First-principles data

Task: estimate the ωB97M-V/SMD//B3LYP-D4 with no outer waters result for [Hg(C2H4NO2)(OH)(H2O)](aq) (distorted seesaw, singlet, ligand bound by 1 amine N and 1 carboxyl O; ligand, in any protonation state: glycinate).
Answer: Wiberg bond order from Hg to the ligand's amine N 0.36, Wiberg bond order from Hg to the ligand's carboxyl O 0.04 and Wiberg bond order from Hg to hydroxide 0.46